DFT results

| crystal | system | functional | remark | result |
|---|---|---|---|---|
| surface-hydroxylated m-HfO₂(1̄11) (2.3 OH_t and 2.3 OH_br per nm²) | surface Hf atom (bonded to 6 O and H; 1.6 Å below the adsorbate-free surface's top heavy atom) beside intact adsorbed SiHMe3, surface coverage 0.76 nm⁻² | PBEsol ΔSCF on r2SCAN+rVV10 geometries | its lab check passed, but had no case like this; less sure for a transition metal in a compound | binding energy offset of the hafnium 4f7/2 photoemission peak from the substrate's own peak 0.17 eV |
| hydroxylated α-cristobalite SiO₂(101) (single silanols, 4.9 OH/nm²) | Hf atom (in C6H20Hf2N3O3; bonded to 2 O and 3 N) of the adsorbed product of the step Hf-O-H* + Hf(NMe2)4 → Hf-O-Hf(NMe2)3* + HNMe2 (earlier: HfCl4 binds at O-H and loses Cl as HCl, then H2O replaces the grafted group's Cl with OH, releasing HCl (three times)), surface coverage 0.61 nm⁻² | PBEsol ΔSCF on r2SCAN+rVV10 geometries | not checked against measurements; the product may have lower forms; less sure for a transition metal in a compound | change in hafnium 4f7/2 binding energy from Hf bound to 4 N in tetrakis(dimethylamino)hafnium gas 0.51 eV |
| clean GaAs(110) | Hf atom (in C6H18HfN3; bonded to 3 N, and to 2 As of the surface) of the adsorbed product of the step Hf(NMe2)4 → Hf(NMe2)3* + NMe2*, surface coverage 0.74 nm⁻² | HSE06 ΔSCF on r2SCAN+rVV10 geometries | not checked against measurements; the product may have lower forms; less sure, as electrons probably drifted into a level that the hole pulls down; less sure for a transition metal in a compound | change in hafnium 4f7/2 binding energy from Hf bound to 4 N in tetrakis(dimethylamino)hafnium gas 0.67 eV |
| β-Si3N4(0001) with 6.0 NH2 and 6.0 NH per nm² | Hf atom (bonded to 4 Cl, and to N of the surface) of intact adsorbed HfCl4, coverage 0.67 per nm² | PBEsol ΔSCF on r2SCAN+rVV10 geometries | not checked against measurements; less sure, as electrons probably drifted into a level that the hole pulls down; less sure for a transition metal in a compound | ΔBE(Hf 4f7/2) vs. gas-phase HfCl₄ (reference Hf bonded to 4 Cl) -2.67 eV |
| Si(100)-(2×1) with one OH and one H coadsorbed on each dimer in a non-alternating arrangement along the row | Hf atom (bonded to 4 O, and to O of the surface) of intact adsorbed Hf(OMe)4, surface coverage 0.85 nm⁻² | PBEsol ΔSCF on r2SCAN+rVV10 geometries | not checked against measurements; less sure for a transition metal in a compound | core-level Hf 4f7/2 binding-energy shift (relative to Hf bonded to 4 O in gaseous Hf(OMe)4) -0.57 eV |
| GaN(10-10), with one NH2 on each top Ga and one H on each top N | Hf atom (in Cl3Hf; bonded to 3 Cl, and to 2 N of the surface) of the adsorbed product of the step N-H* + HfCl4 → N-HfCl3* + HCl, coverage 1.01 per nm² | HSE06 ΔSCF on r2SCAN+rVV10 geometries | not checked against measurements; the product may have lower forms; less sure for a transition metal in a compound | ΔBE(Hf 4f7/2) vs. gas-phase HfCl₄ (reference Hf bonded to 4 Cl) -3.73 eV |